Within HSEsol, a neutral fluorine vacancy (2-fold site) in barium silver iridium fluoride BaAg2IrF8 (space group P2/m) (36 atoms per supercell) is found to have a net spin moment of the cell of 2 μB and a largest spin moment on one atom of 0.615 μB. Ga2TeS (space group C2/m) was studied in HSE06+D3, where its computed band gap equals 1.4 eV. Within r²SCAN, the zirconium titanium oxide ZrTi5O8 (space group Cmmm) is found to have a reflectance at 589 nm of 80.87 %, a refractive index at 589 nm of 0.563, an extinction coefficient at 589 nm of 3.053, a refractive index at 193 nm of 2.213 and an extinction coefficient at 193 nm of 0.455. Gallium incorporated on the iron sublattice in barium iron indium oxide Ba3Fe2InO9 (space group P-3m1) (site fraction 1/4) was studied in AM05, where its density of states within about 0.4 eV of the Fermi level equals 0.396 states/eV per atom, its spin polarisation near the Fermi level equals -4.99 %, its net spin moment of the cell equals 9.688 μB and its largest spin moment on one atom equals 2.390 μB. Zirconium incorporated on the titanium sublattice in lead titanium niobium oxide Pb2TiNbO6 (space group P4/mmm) (site fraction 1/4) was studied in HSE12s, where its density of states within about 0.4 eV of the Fermi level equals 0.255 states/eV per atom. Within PBEsol, the (100) surface plane of Np2Ni2In intermetallic (space group P4/mbm) (t_film = 7.0 Å) (remark: not the ground state; doubtful: the result may have an error that comes from the set-up or the analysis) is found to have a largest spin moment on one atom of 3.512 μB. the (11-20) Mg2Cd3S4Se surface (space group R3m) (t_film = 8.2 Å) was studied in r²SCAN, where its ionization energy equals 6.3 eV. CsRbHg3Sn2S8 (space group P1) was studied in PBEsol, where its formation energy equals -0.6 eV/atom. The (010) surface plane of lanthanum copper oxide LaCuO3 (space group Pbcm) (t_film = 12.6 Å) was studied in HSE06, where its surface energy equals 1.0 J/m2. Within r2SCAN+SOC, the (0001) surface plane of Nb2W3Mo4 intermetallic (space group P-3m1) (t_film = 16.6 Å) is found to have a work function of 4.1 eV. Within HSE06, germanium incorporated on the aluminum sublattice in beryllium lanthanum aluminum sulfide BeLa3AlS7 (space group P63) (site fraction 1/4) is found to have a computed widest gap near the Fermi level of 1.682 eV, a computed gap between filled and empty levels of 0.677 eV, a net spin moment of the cell of 1 μB and a largest spin moment on one atom of 0.229 μB. Si8C2Sn5Ge (space group I-42m) was studied in PET-MAD-S 1.6 (machine-learned potential), where its formation energy equals 0.5 eV/atom. Within r²SCAN, bismuth incorporated on the tin sublattice (next to 3 S and 3 Se) in Sn3PtS4Se4 (space group Pm) (site fraction 1/6) (remark: doubtful: it includes the strain energy of another functional's geometry) is found to have a substitution energy of 1.4 eV. Within PBEsol, Y4Ag2InGa (space group R-3m) is found to have a lowest optical phonon at the zone centre (negative if imaginary) of 47.70 cm⁻¹. Within r²SCAN, neutral gallium on the arsenic site in Ga4N2AsSb (space group P-4m2) (32 atoms per supercell) (remark: doubtful) is found to have a density of states within about 0.4 eV of the Fermi level of 0.215 states/eV per atom. The (110) surface plane of MgZr5Zn4 intermetallic (space group P4/mmm) (t_film = 9.4 Å) was studied in r²SCAN, where its mean distance to the nearest neighbour equals 2.826 Å, its distance between the film's outermost nuclei equals 7.596 Å and its shortest distance between two atoms equals 2.734 Å. Au6CuAl2 intermetallic (space group Fmmm) was studied in SOGGA, where its density of states within about 0.4 eV of the Fermi level equals 0.304 states/eV per atom. Within r²SCAN, the (110) surface plane of La2RhSn4 intermetallic (space group Amm2) (t_film = 4.8 Å) is found to have a density of states within about 0.2 eV of the Fermi level of 0.546 states/eV per atom. Iridium incorporated on the bismuth sublattice in paraguanajuatite (bismuth selenide) (site fraction 1/14) was studied in PET-OMAD-S (machine-learned potential) (remark: doubtful: it includes the strain energy of another functional's geometry), where its substitution energy equals 1.1 eV. Mg3Pt4Zn (space group Fmmm) was studied in r²SCAN, where its density of states within about 0.4 eV of the Fermi level equals 0.208 states/eV per atom. A (100) film of Ta4WC5 (about 14 Å thick ({211} on the underlying cubic axes), with Hf for the outermost Ta) was studied in r²SCAN, where its work function equals 3.7 eV. Within PET-OMat-S (machine-learned potential), neutral germanium on the silicon site (site 2 of 3) in Co2Ni2Si3Ge5 (space group Cm) (36-atom cell, chemical potentials of the pure elements) is found to have a formation energy of 0.2 eV. Within HSE06, the lanthanum copper gold germanide LaCuAuGe2 (space group I-4m2) (remark: doubtful: it includes the strain energy of another functional's geometry) is found to have a formation energy of -0.7 eV/atom. La5P4S (space group I4/mmm) was studied in r²SCAN, where its volume equals 27 Å³/atom.